harmonic transition-state theory on RPBE//rev-vdW-DF2 run on reaction Ru(CH2CHCH2)2(cod)* → Ru(CH2CHCH2)(CH2CCH2)(cod)* + H* on Ru(0001) precovered with 10.1 H per nm², 1.59 nm² cell, cod: 1,5-cyclooctadiene (remark: the search may have missed a lower arrangement of the layer; any barrier to entering the layer is left out; may be too fast, as any rise to the separated fragments isn't counted) finished: log10 of the reaction probability per collision from the gas (300 °C, if the layer doesn't block it) = -15.7